Computed values

At the scalar-relativistic r²SCAN level, an isolated pair of neutral Mg and Cd atoms (lowest electronic state found, spin-unrestricted) shows a net number of unpaired electrons at 0.5 Å of 0.00, a net number of unpaired electrons at 0.6 Å of 0.00, a net number of unpaired electrons at 0.7 Å of 0.00, a net number of unpaired electrons at 0.8 Å of 2, a net number of unpaired electrons at 0.9 Å of 4 and a net number of unpaired electrons at 1.1 Å of 2. At the r²SCAN+rVV10 on rev-vdW-DF2 geometries level, an ordered monolayer of the thiol C12H26S (R-SH → RS* + H*, R = dodecyl, H* on a surface anion) on bare α-Al2O3(0001) (remark: this kind of calculation missed its lab check) shows a surface density that minimises the energy per adsorbed molecule (2.56, 3.41 and 5.11 compared) of 3.41 molecules/nm². According to r²SCAN + defect scattering theory, off-center O_Si in RhSi (rhodium monosilicide) (space group No. 62) (remark: not checked against measurements; only the initial slope, as a whole at.% may add far less) has a direction-averaged residual resistivity per atomic percent in the dilute limit of 310 μΩ cm per at.%, a dilute-limit defect resistivity per at.% for current along a of 683 μΩ cm per at.%, a dilute-limit defect resistivity per at.% for current along b of 45.9 μΩ cm per at.% and a Δρ0,c per at.% in the dilute limit of 200 μΩ cm per at.%. At the HSE06 level, an N vacancy near the interface of SiO2 on Si3N4 (0.3 Å into the amorphous Si3N4 from interface 2, at a site bonded to 3 Si) (remark: one site in one model; shallow levels aren't counted) shows a lowest-formation-energy charge state with the Fermi level at the valence band edge of amorphous Si3N4 of 1 e and a stable charge q with the Fermi energy at the amorphous Si3N4 conduction-band edge of -1 e. At the r²SCAN+rVV10 level, a gain peak (mostly the wag of CH2 bonded to C and S) in the infrared difference spectrum (after less before, reacting groups only, field normal to the surface, 20 cm-1 line width) of the step EtSH → SEt* + H* (EtSH dissociates at a bond to H) on bare Mo(110) (1.1 nm² cell) (remark: not checked against measurements; the product may have lower forms) shows an increase in infrared intensity per cell (equivalent single line of the same height) of 7.8 km/mol. According to HSE06, a Ge interstitial (Ge_i) in zinc-blende Si0.5Ge0.5 (ordered alloy, q = +1, S = 1/2, near-Cs symmetry) (remark: this charge is never the stable one) has a total net spin on germanium atoms of 0.36 electrons and a total net spin on silicon atoms of 0.64 electrons. According to r²SCAN with HSE06 band edges, an Ag substitutional on Al (AgAl) in wurtzite aluminium nitride (remark: less sure for a partly filled d or f shell; the host's gap may be too narrow) has a charge-state transition level (0/1+) referenced to the VBM of 1.26 eV, a charge-state transition level (0/1+) under the CBM of 4.34 eV, a charge-state transition level (1-/0) referenced to the VBM of 1.95 eV, a charge-state transition level (1-/0) under the CBM of 3.65 eV, a charge-state transition level (2-/1-) referenced to the VBM of 2.74 eV and a charge-state transition level (2-/1-) under the CBM of 2.85 eV. At the r²SCAN molecular dynamics level, the recoil ejection of GeH from the surface of H-passivated Ge(110) (one H per top-layer Ge) (single 8.827 eV recoil event, entire GeH fragment knocked perpendicularly away from the surface, initially held by 3 Ge–Ge bonds with its Ge atom 1.26 Å lower than the highest atom, lateral cell area 1.36 nm², 0 K) shows a force on GeH at 123.99 fs (positive back toward the surface) of 1.33 eV/Å and a force on GeH at 164.19 fs (positive back toward the surface) of 0.37 eV/Å. According to transition-state theory on optB88-vdW//r²SCAN+rVV10, the reaction N-H* + WF6 → N-WF5* + HF at a full inhibitor layer of acetic acid (bound by AcOH + NH2* → C2H3O2* + NH3; 4.3 per nm²), less one molecule per cell, on amorphous Si3N4 with 4.3 NH2 and 4.3 NH per nm² (1.16 nm² cell, gas at 10 Pa) (remark: not checked against measurements; its edge-sharing tetrahedra may be unusually reactive; one patch of a glass that a learned potential made; the slab has a lower form; with estimated vibrations) has an Arrhenius Ea of the reaction from the adsorbed state at 400 °C of 1.23 eV, a log10 of the forward rate constant from the adsorbed state (s⁻¹) at 400 °C of 4.1, a log kb (base 10, backward reaction, s⁻¹) at 400 °C of 1.6, an Ea for desorption of the gaseous product (Arrhenius, 400 °C) of 0.58 eV, a 400 °C desorption rate constant of the gaseous product, as log10(k/s⁻¹) of 11.0 and a log10 of the reaction probability per surface collision at 400 °C of -8.0. According to r²SCAN, an O atom (bonded to 1 In, 1 Ga and 1 Zn; 3.69 Å from the defect) at an O vacancy (charge +2; the missing O was bonded to 1 In, 2 Ga and 1 Zn; nearest metals Zn at 2.0 Å, In at 2.1 Å, Ga at 2.2 Å, Ga at 2.3 Å and In at 3.7 Å) in amorphous InGaZnO_x (In/Ga/Zn molar ratio 3/1/2) (remark: such values missed their lab check; a learned potential made the glass; includes a lasting rearrangement of the glass) has an electric quadrupole coupling constant C_Q of the O-17 nucleus of 4.25 MHz and an EFG asymmetry parameter η of 0.72. At the PBEsol on r²SCAN+rVV10 geometries level, a shorted capacitor of wurtzite AlN (0001) between Rh(001) electrodes (8 cation planes thick, fcc Rh strained to fit the film, abrupt single-domain model) (remark: the same calculation in r2SCAN+rVV10 missed its lab check; includes any change in the interface's bonding) shows a change in electron Schottky barrier height on polarization reversal (P away from minus toward the electrode) of 0.07 eV. According to r²SCAN+rVV10, wurtzite-type Al0.67Sc0.33N with boron substituted on 16.7% of the cation sites ((0001)-oriented film at +3% biaxial strain, single Al24Sc16B8N48 special quasirandom structure) (remark: the same calculation in HSE06 missed its lab check) has a theoretical VBM–CBM gap (counting any defect levels) of 2.28 eV.